Calculated properties

Formula, Symmetry, Case, Method, Remark, "Nearest-neighbour Mo–P distance, charge state 0 [Å]", Displacement of Mo from the lattice site in charge state 0 [Å]
GaAl3P4, P-43m, "Mo_{Ga} center, an ordered alloy", r2SCAN, this charge state isn't settled, 2.43, 0.07